Calculated properties

Formula & Space group & System & Method & Remark & Result \\
\hline
Hg$_3$TeS$_2$ (100) & No. 44 & - & r2SCAN+rVV10 & - & surface energy 0.3 J m⁻² \\
AlTi2O5 & Cmcm & (110) surface & the study of adsorption in HSE06 (starting from r2SCAN's structures) & - & hydrogen adsorption energy calculated with the HSE06 hybrid functional 0.23 eV \\
Cu8Cd3PdSn4Te8Se8 & Imm2 & - & r2SCAN+rVV10 & - & ΔE$_f$ -0.3 eV per atom \\
Sc$_{12}$Ni$_6$In & No. 204 & - & DFT-r2SCAN & - & mean atomic volume 19 Å³ per atom \\
AgPdO2 & P2/m & (10-1) surface & DFT-r2SCAN & may be polar & surface energy 0.8 J m⁻² \\
GaAlN$_2$ & No. 33 & - & DFT-r2SCAN & - & shear modulus 123 GPa; elastic modulus 307 GPa \\
Y$_2$PtGe (11$\bar{2}$) & No. 11 & - & DFT-r2SCAN & - & vacuum work function 3.7 eV \\
CaCu$_2$S$_2$ (10$\bar{1}$3) & No. 164 & - & DFT-r2SCAN & - & surface energy 0.5 J m⁻² \\